First-principles data

PtTiO4 (Cmmm), temperature: 300 by r²SCAN+U => lattice thermal conductivity along the c axis at room temperature (BTE, r2SCAN+U) 48.46 W/m·K
CuMnTe₂ (copper manganese telluride) (No. 122) by DFT-r2SCAN => magnetization M 1.00 μB/atom
ZnMnGa₄S₈ (zinc manganese gallium sulfide) (No. 81) by Boltzmann equation in the hybrid HSE06 (remark: without scattering by spins) => highest-to-lowest directional ratio of lattice thermal conductivity κ_l at room temperature obtained by solving the BTE with HSE06 1.41, HSE06-BTE phonon thermal conductivity at room temperature, minimised over all directions 10.49 W/m·K, HSE06 lattice thermal conductivity κ_lat at room temperature, averaged over x, y and z 11.9 W/m·K
BiInSe₃ (bismuth indium selenide) (No. 160) by r²SCAN+rVV10 => E_form -0.55 eV atom⁻¹